We ran r²SCAN on a silver-for-zirconium substitution in monoclinic O$_2$Zr [P2$_1$/c] and found that its distance from the Ag atom to its nearest neighbour, O (charge +1) is 1.98 Å and its displacement of the Ag atom from the lattice site (charge +1) is 0.62 Å.
When a silver-for-zirconium substitution in O$_6$Pb$_2$TiZr [R3m] is calculated with r²SCAN (remark: this charge state isn't settled), the distance from the Ag atom to its nearest neighbour, O (charge -1) is 2.00 Å and the displacement of the Ag atom from the lattice site (charge -1) is 0.16 Å.
We ran HSE06 on Ag on Hf's site in HfSiO4 [I41/amd] and found that its distance from the Ag atom to its nearest neighbour, O (charge -2) is 2.16 Å, its displacement of the Ag atom from the lattice site (charge -2) is 0.00 Å, its distance from the Ag atom to its nearest neighbour, O (charge -3) is 2.27 Å and its displacement of the Ag atom from the lattice site (charge -3) is 0.00 Å.